First-principles data

| Crystal | Space group | Theory | Remark | Mean atomic volume [A^3/atom] |
|---|---|---|---|---|
| CuAgCdGeSTe3 | P1 | MACE-MPA-0 (machine-learned potential) | - | 28.9 |
| BiAsS3 | Pnma | PBEsol | doubtful: it relaxed to a cell whose proportions differ from the given one's by over 8% | 22.6 |
| VCr2Co3Rh2 | C2/m | PBEsol | - | 11.5 |
| BaHfAs2O8 | C2/m | PBEsol | - | 15.8 |